Mg-for-Ti substitution at the (011) twin interface in TiSi2 with the C54 structure, substituting on the most open Ti site, one solute atom per 1.13 nm², with a the shortest axis and c the longest | r2SCAN meta-GGA (remark: not checked against measurements) | energy of the segregated solute minus that of the solute on a substitutional site in bulk TiSi2 -0.70 eV
P substituting for Si at the coherent interface of C54 TiSi2(001) with O-terminated α-quartz SiO2(0001), substituting for Si 1.5 Å from the interface plane, one solute atom per 0.59 nm², matched at 1:1 surface cells, rotated by 0.1°, SiO2 strained by -2.9% and -3.4%, with a the shortest axis and c the longest | r2SCAN meta-GGA (remark: not checked against measurements; an idealized interface, with no sites tried inside the SiO2) | energy of the segregated solute minus that of the solute on a substitutional site in bulk TiSi2 -0.34 eV
Ti substituting for Si at the coincidence interface of C54 TiSi2(001) with Si-terminated 3C-SiC(111), 1 antisite per 0.59 nm², 3:7 surface-cell coincidence, twist 10.7°, SiC strain 1.6% and 1%, axes set so that a < b < c | r2SCAN meta-GGA (remark: not checked against measurements; an idealized interface, with no sites tried inside the SiC) | energy change on moving the solute from a substitutional site in bulk TiSi2 to the most stable segregation site -2.12 eV
Si substituting for Ti at the coincidence interface of C54 TiSi2(001) with bcc Ta(110), one antisite atom per 1.18 nm², matched at 6:15 surface cells, rotated by 10.7°, Ta strained by 1.6% and 0.2%, with a the shortest axis and c the longest | r2SCAN meta-GGA (remark: not checked against measurements; an idealized interface, with no sites tried inside the Ta) | energy change on moving the solute from a substitutional site in bulk TiSi2 to the most stable segregation site -3.24 eV
Ti substituting for Si at the coincidence interface of C54 TiSi2(001) with Ti-terminated TiN(111), substituting on the most open Si site, one antisite atom per 1.38 nm², matched at 7:19 surface cells, rotated by 4.2°, TiN strained by -3.1% and -3.6%, with a the shortest axis and c the longest | r2SCAN meta-GGA (remark: not checked against measurements; an idealized interface, with no sites tried inside the TiN; a lower, rearranged form isn't counted; may not be fully relaxed; the host has moments that may be an artifact; the interface was relaxed in a higher electronic state) | energy of the segregated solute minus that of the solute on a substitutional site in bulk TiSi2 -0.62 eV
S substituting for Ti at the coincidence interface of C54 TiSi2(001) with Ru(0001), substituting on the most open Ti site, one solute atom per 0.79 nm², matched at 1:3 surface cells, rotated by 29.9°, Ru strained by 2% and 1.4%, with a the shortest axis and c the longest | r2SCAN meta-GGA (remark: not checked against measurements; an idealized interface, with no sites tried inside the Ru) | energy of the segregated solute minus that of the solute on a substitutional site in bulk TiSi2 -0.29 eV
S substituting for Si at the metastable form of the coincidence interface of C54 TiSi2(001) with N-terminated wurtzite AlN(000-1), substituting on the most compressed Si site, one solute atom per 0.79 nm², matched at 4:9 surface cells, rotated by 0.1°, AlN strained by 2.5% and 1.9%, with a the shortest axis and c the longest | r2SCAN meta-GGA (remark: not checked against measurements; an idealized interface, with no sites tried inside the AlN; the clean interface may be only metastable) | energy of the segregated solute minus that of the solute on a substitutional site in bulk TiSi2 -0.31 eV
As substituting for Si at the coincidence interface of C54 TiSi2(001) with Ta-terminated WC-type TaN(0001), substituting on the most compressed Si site, one solute atom per 1.38 nm², matched at 7:19 surface cells, rotated by 4.2°, TaN strained by -1.2% and -1.8%, with a the shortest axis and c the longest | r2SCAN meta-GGA (remark: not checked against measurements; an idealized interface, with no sites tried inside the TaN; the host has moments that may be an artifact) | energy of the segregated solute minus that of the solute on a substitutional site in bulk TiSi2 0.14 eV
S substituting for Si at the coincidence interface of C54 TiSi2(001) with two sheets of graphene, substituting for Si 1.7 Å from the interface plane, one solute atom per 0.59 nm², matched at 1:4 surface cells, rotated by 0.1°, graphene strained by -2.8% and -3.4%, with a the shortest axis and c the longest | r²SCAN+rVV10 (remark: not checked against measurements; an idealized interface, with no sites tried inside the graphene) | energy of the segregated solute minus that of the solute on a substitutional site in bulk TiSi2 -1.01 eV